Q: What does r²SCAN give for LiBaBiICl5 [P1]?
A: The lattice constant a is 6.725 Å, the lattice constant b is 6.842 Å, the lattice constant c is 7.003 Å, the density is 3.839 g/cm³ and the mean distance to the nearest neighbour is 2.661 Å.

Task: estimate the MACE-MPA-0 (machine-learned potential) result for LaIrAs [I4_1md, #109] (uniaxial [100] strain of -4.5%, laterally clamped).
Answer: energy relative to the unstrained cell 19.90 meV/atom and uniaxial stress, positive in tension -6.749 GPa